formula, space group, case, functional, remark, result
Nb₈Ir, Fmmm, "(0 0 1) surface plane, 13.7 Å thick", PBEsol, -, density of states N(E) averaged over approximately EF ± 0.2 eV 0.922 states/eV per atom
SrCuPtGe₂, I4̄m2, "(1 0 0) surface plane, 12.9 Å thick", r2SCAN, -, density of states N(E) averaged over approximately EF ± 0.2 eV 0.425 states/eV per atom
V₂MoPd, -, "(110)-cut slab, ~11 Å thick", PBEsol, -, density of states N(E) averaged over approximately EF ± 0.2 eV 1.067 states/eV per atom
Ca₆Mg₂O, Fm3̄m, "(1 1 1) surface plane, 17.5 Å thick", PBEsol, -, density of states N(E) averaged over approximately EF ± 0.2 eV 0.949 states/eV per atom
Zr₂InAl, Pmmm, "(1 1 0) surface plane, 7.5 Å thick", HSE06, -, density of states N(E) averaged over approximately EF ± 0.2 eV 0.617 states/eV per atom
RuZn3, I4/mmm, -, PBEsol, -, density of states N(E) averaged over approximately EF ± 0.2 eV 0.471 states/eV per atom
Ru₄Ir₄Co, -, "(100)-cut slab, roughly 8 angstroms thick, using the ordered phase's crystallographic axes", MS-B86bl, -, density of states N(E) averaged over approximately EF ± 0.2 eV 1.223 states/eV per atom; spin polarization near EF -4.34 %; largest on-site spin moment 1.515 Bohr magnetons
YZrGe, P4/nmm, "(1 0 0) surface plane, 16.5 Å thick", vdW-DF-cx, -, density of states N(E) averaged over approximately EF ± 0.2 eV 1.045 states/eV per atom
MoCuAl₄, P4/mmm, "(1 0 1) surface plane, 10.1 Å thick", HSE06, -, density of states N(E) averaged over approximately EF ± 0.2 eV 0.472 states/eV per atom
VCo₄Al₅, P4/mmm, "(1 1 0) surface plane, 5.9 Å thick", r2SCAN, doubtful, density of states N(E) averaged over approximately EF ± 0.2 eV 0.389 states/eV per atom; spin polarization near EF 10.96 %; largest on-site spin moment 1.914 Bohr magnetons
CuAl2-type Ta2Ni, I4/mcm, -, HSE06, -, density of states N(E) averaged over approximately EF ± 0.2 eV 0.710 states/eV per atom
Ti₄CSb₂, I4/mmm, "(0 0 1) surface plane, 21.0 Å thick", PBEsol, -, density of states N(E) averaged over approximately EF ± 0.2 eV 0.945 states/eV per atom